First-principles data

We ran r2SCAN+rVV10 on a C atom (in C8H20N2Si; bonded to 3 H and C; C-C 1.53 Å; one of 5 alike) of reacted SiH2(NHtBu)2 (split into C8H20N2Si (on O and Ru) and 2 × H (on Ru)) on Ru(0001)-p(2×2)-O (θ = 1/4, hcp sites) (at a coverage of 0.57/nm²) (remark: other products may be lower) and found that its d(C–H) is 1.09 Å and its height h above the top non-H atom of the adsorbate-free slab is 3.2 Å. When a C atom (bonded to H and 2 C; C-C 1.41 to 1.42 Å) of intact adsorbed Pt(MeCp)Me3 on amorphous InGaZnO4 with 6.9 OH per nm² (coverage 0.86 per nm²) is calculated with r2SCAN+rVV10 (remark: one small patch, and a learned potential made the glass; the surface is metastable, as it has a lower form; partly dissociated, with a bond stretched by over 18%; a bond of the surface opens), the d(C–H) is 1.08 Å and the height h above the top non-H atom of the adsorbate-free slab is 1.8 Å. When a C atom (in CH3Al; bonded to 3 H and Al) of the adsorbed product of the step AlMe2* → AlMe* + Me* (earlier: AlMe3 monomer dissociates at its bond to Me) on p(2×2) asymmetric-dimer reconstruction of clean Ge(100) (at a coverage of 0.78/nm²) is calculated with r2SCAN+rVV10 (remark: the product may have lower forms), the d(C–H) is 1.09 Å, the d(C–Al) is 1.95 Å and the height h above the top non-H atom of the adsorbate-free slab is 1.8 Å. We ran r2SCAN+rVV10 on a C atom (in C10H10O3Y; bonded to H, O and 2 C; one of 2 alike) of the adsorbed product of the step O-Y(C5H5)2* + O3 → O-Y(C5H5)(C5H5O3)* (earlier: YCp3 binds at O-H and loses Cp as CpH) on α-cristobalite SiO2(101) with 4.9 single silanols per nm² (coverage 0.61 per nm²) (remark: the product may have lower forms) and found that its d(C–H) is 1.09 Å, its d(C–O) is 1.45 Å, its min. C-C bond distance is 1.51 Å, its upper end of the C–C bond-length range is 1.58 Å and its height h above the top non-H atom of the adsorbate-free slab is 1.2 Å. We ran r2SCAN+rVV10 on a C atom (bonded to H, 2 C and Hf; C-C 1.41 to 1.42 Å, C-Hf 2.53 Å; one of 5 alike) of intact adsorbed HfCp2Cl2 on (-111)-oriented monoclinic ZrO2 after surface hydroxylation (4.5 × 10¹⁴ OH/cm² in bridging sites) (at a coverage of 0.75/nm²) (remark: partly dissociated, with a bond stretched by over 18%; at best metastable, as a reacted form is lower; a bond of the surface opens) and found that its d(C–H) is 1.08 Å and its height h above the top non-H atom of the adsorbate-free slab is 3.7 Å. When a C atom (bonded to H and 2 C) of intact adsorbed pyrrole on clean (101) face of TiO2 in the anatase structure (at a coverage of 0.86/nm²) is calculated with r2SCAN+rVV10, the d(C–H) is 1.08 Å, the min. C-C bond distance is 1.37 Å, the upper end of the C–C bond-length range is 1.42 Å and the height h above the top non-H atom of the adsorbate-free slab is 2.5 Å. When a C atom (in C4H10Ga; bonded to 2 H, C and Ga; C-C 1.54 Å, C-Ga 1.97 Å) of the adsorbed product of the step O-H* + GaEt3 → O-GaEt2* + C2H6 on hydroxylated β-Ga2O3(010), with 5.8 terminal OH and 5.8 bridging OH per nm² (coverage 0.73 per nm²) is calculated with r2SCAN+rVV10 (remark: the product may have lower forms), the d(C–H) is 1.09 Å and the height h above the top non-H atom of the adsorbate-free slab is 0.6 Å. We ran r2SCAN+rVV10 on a C atom (bonded to H and 2 C; one of 2 alike) of intact adsorbed RuCp2 on clean (010) face of orthorhombic NiSi (Pnma, shortest axis b) (at a coverage of 0.89/nm²) (remark: the thin slab distorts; the surface is metastable, as it has a lower form; partly dissociated, with a bond stretched by over 18%) and found that its d(C–H) is 1.08 Å, its min. C-C bond distance is 1.37 Å, its upper end of the C–C bond-length range is 1.44 Å and its height h above the top non-H atom of the adsorbate-free slab is 3.1 Å. We ran r2SCAN+rVV10 on a C atom (bonded to H, 2 C and Hf; one of 5 alike) of intact adsorbed HfCp(NMe2)3 on bare hexagonal La2O3(0001) surface (at a coverage of 0.83/nm²) and found that its d(C–H) is 1.08 Å, its min. C-C bond distance is 1.40 Å, its upper end of the C–C bond-length range is 1.42 Å, its d(C–Hf) is 2.63 Å and its height h above the top non-H atom of the adsorbate-free slab is 4.9 Å. When a C atom (in C2H4; bonded to 2 H and C, and to Ge of the surface) of reacted C2H4 (inserted into a surface Ge-Si bond) on (100) surface of Si0.5Ge0.5 with each dimer capped by OH at silicon and H at germanium, the groups alternating sides along the row (at a coverage of 0.82/nm²) is calculated with r2SCAN+rVV10 (remark: one random arrangement of the alloy; other products may be lower), the d(C–H) is 1.09 Å, the interatomic distance between bonded C atoms is 1.52 Å, the C–Ge bond length to the surface is 1.98 Å and the height h above the top non-H atom of the adsorbate-free slab is 0.1 Å. We ran r2SCAN+rVV10 on a C atom (in C4H10AlO4; bonded to 3 H and C; one of 2 alike) of the adsorbed product of the step O-AlMe(OiPr)* + O3 → O-AlMe(OCMe2-OOOH)* (earlier: AlMe2(OiPr) monomer binds at O-H and loses Me as CH4) on hydroxylated α-Al2O3 (0001) facet with bridge-bonded OH at a surface concentration of 15.3/nm² (at a coverage of 0.73/nm²) (remark: the product may have lower forms) and found that its d(C–H) is 1.09 Å, its interatomic distance between bonded C atoms is 1.52 Å and its height h above the top non-H atom of the adsorbate-free slab is 4.2 Å. We ran r2SCAN+rVV10 on a C atom (bonded to 3 H and Si; one of 3 alike) of intact adsorbed SiMe3(NMe2) on amorphous Ta2O5 with 4.7 OH groups/nm² (at a coverage of 0.79/nm²) (remark: one small patch, and a learned potential made the glass; the surface is metastable, as it has a lower form; at best metastable, as a reacted form is lower) and found that its d(C–H) is 1.09 Å, its d(C–Si) is 1.86 Å and its height h above the top non-H atom of the adsorbate-free slab is 0.4 Å. We ran r2SCAN+rVV10 on a C atom (bonded to 3 H and C; C-C 1.51 Å) of intact adsorbed acetylacetone (enol) on bare diamond(100), with symmetric dimers (2×1) (coverage 0.99 per nm²) (remark: at best metastable, as a reacted form is lower) and found that its d(C–H) is 1.09 Å and its height h above the top non-H atom of the adsorbate-free slab is 2.1 Å. When a C atom (in C2H5Ga; bonded to 2 H, C and Ga) of reacted GaEt3 (split into C2H5Ga (on Ir) and 2 × C2H5 (on Ir)) on adsorbate-free Ir (111) facet (at a coverage of 0.98/nm²) is calculated with r2SCAN+rVV10 (remark: other products may be lower), the d(C–H) is 1.09 Å, the interatomic distance between bonded C atoms is 1.53 Å, the d(C–Ga) is 1.96 Å and the height h above the top non-H atom of the adsorbate-free slab is 3.9 Å. We ran r2SCAN+rVV10 on a C atom (in CH3; bonded to 3 H, and to Pd of the surface; one of 2 alike) of reacted GaMe3 (split into CH3Ga (on Pd) and 2 × CH3 (on Pd)) on bare Pd(111) (coverage 0.95 per nm²) (remark: other products may be lower) and found that its d(C–H) is 1.09 Å, its C–Pd bond length to the surface is 2.03 Å and its height h above the top non-H atom of the adsorbate-free slab is 2.2 Å. We ran r2SCAN+rVV10 on a C atom (bonded to 2 H, C and S) of intact adsorbed HexSH on adsorbate-free Cu (111) facet (at a coverage of 0.67/nm²) and found that its d(C–H) is 1.09 Å, its interatomic distance between bonded C atoms is 1.52 Å, its d(C–S) is 1.84 Å and its height h above the top non-H atom of the adsorbate-free slab is 3.5 Å. When a C atom (bonded to H and 2 C, and to Si and Co of the surface) of intact adsorbed NiCp2 on Si-terminated bare CoSi2(111) surface (outermost trilayer Si-Co-Si) (at a coverage of 0.91/nm²) is calculated with r2SCAN+rVV10 (remark: partly dissociated, with a bond stretched by over 18%), the d(C–H) is 1.18 Å, the min. C-C bond distance is 1.46 Å, the upper end of the C–C bond-length range is 1.48 Å, the C–Si bond length to the surface is 2.00 Å, the C–Co bond length to the surface is 2.19 Å and the height h above the top non-H atom of the adsorbate-free slab is 1.5 Å. When a C atom (in CH3; bonded to 3 H, and to Si of the surface; one of 2 alike) of reacted GaMe3 (split into CH3Ga (on N) and 2 × CH3 (on Si)) on pristine (10-10) facet of β-phase Si3N4 (at a coverage of 0.76/nm²) is calculated with r2SCAN+rVV10 (remark: other products may be lower), the d(C–H) is 1.09 Å, the C–Si bond length to the surface is 1.84 Å and the height h above the top non-H atom of the adsorbate-free slab is 2.4 Å. We ran r2SCAN+rVV10 on a C atom (bonded to 3 H and C) of intact adsorbed EtCOOH on bare Co(0001) (coverage 1.19 per nm²) and found that its d(C–H) is 1.09 Å, its interatomic distance between bonded C atoms is 1.52 Å and its height h above the top non-H atom of the adsorbate-free slab is 3.7 Å. We ran r2SCAN+rVV10 on a C atom (in C9H15Pt; bonded to H, 2 C and Pt; one of 2 alike) of the adsorbed product of the step Pt(MeCp)Me3 → C9H15Pt* + H* (Pt(MeCp)Me3 dissociates at a C-H bond of the ring's methyl) on adsorbate-free Pt (111) facet (at a coverage of 0.94/nm²) (remark: the program warned about the relaxation's electronic state; the product may have lower forms) and found that its d(C–H) is 1.08 Å, its min. C-C bond distance is 1.41 Å, its upper end of the C–C bond-length range is 1.46 Å, its d(C–Pt) is 2.31 Å and its height h above the top non-H atom of the adsorbate-free slab is 2.7 Å. We ran r2SCAN+rVV10 on a C atom (in C10H10Ni; bonded to H, 2 C and Ni; one of 8 alike) of reacted NiCp2 (inserted into a surface Si-Si bond) on Si(100)-(2×1) with every dimer capped by one OH and one H, the OH groups aligned on one side of the row (at a coverage of 0.85/nm²) (remark: the surface is metastable, as it has a lower form; other products may be lower) and found that its d(C–H) is 1.08 Å, its min. C-C bond distance is 1.42 Å, its upper end of the C–C bond-length range is 1.44 Å, its d(C–Ni) is 2.06 Å and its height h above the top non-H atom of the adsorbate-free slab is 4.0 Å. When a C atom (bonded to H, 2 C and Mo; C-C 1.39 to 1.42 Å, C-Mo 2.42 Å; one of 5 alike) of intact adsorbed Mo(C6H6)2 on adsorbate-free W (110) facet (at a coverage of 0.88/nm²) is calculated with r2SCAN+rVV10 (remark: partly dissociated, with a bond stretched by over 18%), the d(C–H) is 1.08 Å and the height h above the top non-H atom of the adsorbate-free slab is 4.2 Å.